{"formula": "S5SeTeZn7", "sg": "Cm", "xc": "HSE06", "density [g cm⁻³]": 4.539, "mean distance to the closest neighbouring atom [angstrom]": 2.378, "a [angstrom]": 28.14, "cell length b [angstrom]": 3.940, "cell parameter along the c axis [angstrom]": 5.549, "β angle of the conventional unit cell [°]": 101.4}
{"formula": "rock-salt ZnO", "sg": "Fm-3m", "case": "+1.5% uniaxial strain along [001]", "xc": "PBEsol", "energy relative to the unstrained structure [meV atom⁻¹]": 0.888, "σ_uniaxial (tensile > 0) [GPa]": 2.018}
{"formula": "BSe (boron monoselenide)", "sg": "R-3m", "xc": "evGW0@PBEsol", "calculated electronic band gap [eV]": 3.03}
{"formula": "Pd-Cu-Zn compound PdCuZn", "sg": "I4mm", "case": "constrained to the PdAuZn lattice", "xc": "HSE06", "remark": "without LO-TO splitting", "highest-frequency Γ mode without LO–TO splitting [1/cm]": 143}
{"formula": "B2 AlIr", "sg": "Pm-3m", "case": "biaxially strained by +1.5% in the (110) plane", "xc": "HSE06", "V/N [Å^3/atom]": 13.5}
{"formula": "barium aluminum indium oxide BaAlInO4", "sg": "P63", "xc": "PBEsol+D3(BJ)", "remark": "doubtful: the cell and its end members may not have kept one structure", "mixing enthalpy with respect to P6322 BaAl2O4 and P6322 BaIn2O4 [meV atom⁻¹]": 2.965}
{"formula": "tantalum niobium sulfide TaNbS2", "sg": "P-31m", "xc": "optPBE-vdW", "mean density of states in a window of roughly ±0.4 eV centred on EF [states/eV per atom]": 0.628, "maximum phonon frequency at Γ (simulation cell) [1/cm]": 364.9, "mixing enthalpy with respect to P63/mmc NbS and P63/mmc TaS [meV atom⁻¹]": -3.768}
{"formula": "Ba-Au-Zn-Sn compound BaAuZn2Sn", "sg": "I4mm", "xc": "vdW-DF3-opt1", "mean density of states in a window of roughly ±0.2 eV centred on EF [states/eV per atom]": 0.404}